First-principles data

We ran r²SCAN on r²SCAN+rVV10 geometries on a C atom (bonded to 3 H and C; one of 2 alike) of intact adsorbed AlMe2(OiPr) on hydroxylated m-HfO2(-111) with terminal and bridging OH coverages of 2.3 and 2.3 nm⁻² (at a coverage of 0.76/nm²) and found that its ground-state partial charge on C from Bader analysis is 0.05 e, its Bader charge of C with the core hole (hole charge included) is -1.09 e, its Bader electron gain ΔN of the adsorbate in response to core ionization (overestimates the transferred charge) is 0.11 and its range (max − min) of C 1s shifts over like atoms in the initial-state approximation is 0.08 eV.

We ran r²SCAN+rVV10 on a shorted capacitor of wurtzite Al0.67Sc0.33N (0001) on Ti-ended TiN(111) and under Al(111) (8 cation planes thick, ordered alloy with zigzag chains of the rarer cation, rock-salt TiN and fcc Al strained to fit the film, abrupt single-domain model, polarized away from the top interface, at the interface that the polarization points toward) (remark: not checked against measurements; the bottom electrode is strained by up to 5.6%; an electrode reconstructed) and found that its interplanar distance from the film's interfacial cation layer to the nearest electrode plane is 2.61 Å, its interface-plane rumpling on the electrode side is 0.21 Å, its Bader charge summed over the near half of the electrode, per interface area is -0.08 e/nm², its mean QTAIM charge of the outermost N atoms in the film is -2.23 e and its maximum height of the film's N atoms above its outermost cation plane is -0.51 Å.

When a slab model of the monoclinic Hf0.5Zr0.5O2 (100) surface (P21/c, free-standing, 6 cation layers) (Hf/Zr/Hf/Zr plane sequence, 1 substitutional NH on O sites per side per 27 Å² cell) is calculated with HSE06 on r²SCAN+rVV10 geometries (remark: not checked against measurements), the E_surf (mean of both faces, relative to the crystal and free NH3 and H2O at 0 K) is 2.32 J/m^2, the relative energy (references: monoclinic P21/c bulk, free NH3 and free H2O, 0 K) is 663.0 meV per cation and the total-energy change per substitution of NH for O on the bare film, with uptake of NH3 and release of H2O (negative when energetically favoured) is 1.042 eV.

We ran r²SCAN+rVV10 on the etch step (*N)2(*NH)Ge(NH2) + HF(g) → (*N)2(*NH)GeF + NH3(g) (HF replacing NH2; Ge in place of the reacting Si atom) on β-phase Si3N4 (0001) surface functionalized with NH2 at 6.0 groups/nm² and NH at 6.0 groups/nm² (cell area 1.50 nm²) (remark: the saddle covers only a later part of the step) and found that its vibrational zero-point correction to ΔE‡ with respect to the pre-reaction adsorption complex is 0.06 eV and its zero-point energy difference, transition state minus isolated reactants is 0.13 eV.

When N* on Al/Co-terminated CoAl(110) is calculated with rev-vdW-DF2 (remark: this method missed its lab check), the formation energy relative to NH3(g) and H2(g) is 0.05 eV.

We ran transition-state theory on ωB97M-V//r²SCAN+rVV10 on the reaction OH* + nPrCOOH → C4H7O2* + H2O (nPrCOOH = butanoic acid) on amorphous Al2O3 with 7.2 OH per nm² (1.11 nm² cell, gas at 10 Pa) (remark: r2SCAN+rVV10 missed its lab check on sticking probabilities; one patch of a glass that a learned potential made; other bonds change too; the slab has a lower form; with estimated vibrations) and found that its log₁₀ of the net reaction rate per surface site (s⁻¹) at 150 °C, side reactions ignored is 4.4, its log₁₀ of the net reaction rate per surface site (s⁻¹) at 250 °C, side reactions ignored is 4.4, its log₁₀ of the net reaction rate per surface site (s⁻¹) at 350 °C, side reactions ignored is 4.3 and its log₁₀ of the net reaction rate per surface site (s⁻¹) at 450 °C, side reactions ignored is 4.2.

We ran DFT (r2SCAN) on AlN (wurtzite), B content 8.33% of cation sites ((0001) film, -2% biaxial strain, one Al44B4N48 SQS) (remark: the same calculation in r2SCAN+rVV10 missed its lab check) and found that its basal-plane high-frequency permittivity ε∞,11, 3 ∥ c is 4.20 and its electronic dielectric constant along [0001] is 4.45.

When the gas-phase ion-pair formation e⁻ + GaH2(NMe2) → GaH(NMe2)⁺ + H⁻ + e⁻ is calculated with B2GP-PLYP-D3(BJ)//ωB97X-D3(BJ) (remark: not checked against measurements), the 0 K thermochemical threshold energy is 9.41 eV.

We ran r²SCAN-D4//ωB97X-D3(BJ) on the gas-phase reaction RuCp2 + Si(NH2)4 → Ru(NH2)Cp + Si(NH2)3(cyclo[CHCHCHCHCH]) (second reactant: a molecular model of an amino group; surface modeled: silicon nitride) (remark: not checked against measurements) and found that its ΔrH(298 K) is 335.2 kJ/mol.

When an extra Zn atom in hydrogenated amorphous silicon carbonitride (SiCN:H) with 21% H (mean over cells' lowest sites) is calculated with HSE06 on r²SCAN geometries (remark: not checked against measurements; the glass is a bond-switching model; the guest binds to a flaw of the glass in some cells), the transition level ε(2+/0) measured from the VBM is 1.20 eV.

When the B-F pair (interstitial B and F on Cu's site) in Cu [Fm-3m] (108-site supercell, 1.42 Å apart, sharing no host neighbours, B beside 4 Cu) is calculated with RPBE on rescaled r²SCAN geometries (remark: not checked against measurements; the lone B has another site of nearly the same energy; the interaction reaches far, so further shells and periodic images may matter), the pair binding energy (positive when binding is favorable) is 0.829 eV.

We ran RPBE//r²SCAN+rVV10 on the removal of one surface atom as ZrBr4(g) on initially unmodified, bare monoclinic ZrO2(-111) in which 5.3 O per square nanometre have each given way to 2 Br (1.33 nm² supercell) (remark: not checked against measurements; a rebuilt layer, which a real surface needn't reach; an upper bound) and found that its minimum removal energy over the sites sampled, any ligands coming from the surface is 0.63 eV.

When SiMe3(OMe) adsorbed on bare Si(100), with buckled dimers (p(2×2)) (coverage 0.85 per nm², reacted: split into SiC3H9O (on Si) and CH3 (on Si), 1 C-O bond opened) is calculated with rev-vdW-DF2//r²SCAN+rVV10 (remark: the same calculation in r2SCAN+rVV10 missed its lab check; other products may be lower), the energy of reactive adsorption from the gas phase, negative for exothermic adsorption is -3.94 eV.

We ran scalar-relativistic CCSD(T) on a pair of neutral Mg and Ga atoms in vacuum (lowest electronic state found, relative to the separated-atom limit) (remark: not checked against measurements) and found that its potential energy of interaction with the atoms 0.5 Å apart is 741.8 eV, its potential energy of interaction with the atoms 0.6 Å apart is 435.1 eV, its potential energy of interaction with the atoms 0.7 Å apart is 264.8 eV, its potential energy of interaction with the atoms 0.8 Å apart is 157.5 eV, its potential energy of interaction with the atoms 0.9 Å apart is 95.69 eV and its potential energy of interaction with the atoms 1 Å apart is 60.43 eV.

When an O vacancy with added H near the interface of SiO2 on 4H-SiC(11-20) (at a depth of 0.6 Å in amorphous SiO2 from interface 1) is calculated with DFT (r2SCAN) (remark: one site in one model; the passivant doesn't stay bonded at the defect; not checked against measurements), the energy of the passivation reaction with atoms taken from or returned to H2 molecules, for a Fermi level in the middle of the 4H-SiC band gap (negative when exothermic) is 0.16 eV.

We ran ωB97M-V//PBE0-D3(BJ) on the gas-phase reaction NbF4 → NbF3 + F (remark: not checked against measurements; a ground state's spin is unsure) and found that its DH_298 (bond dissociation enthalpy) is 553.3 kJ/mol, its ΔrG (298 K, 1 bar) is 509 kJ/mol, its ΔrG (500 K, 1 bar) is 480 kJ/mol and its ΔrG (700 K, 1 bar) is 452 kJ/mol.